Calculated properties

1. InGeTe (R-3m): r2SCAN+rVV10 depth of the monolayer conduction band minimum below the vacuum level 4.93 eV, geometric thickness of one layer (without vdW radii) 8.89 Å, layer strain upon isolation from the bulk 0.0 %, bulk interlayer spacing 12.30 Å, minimum interatomic separation between neighbouring layers 4.17 Å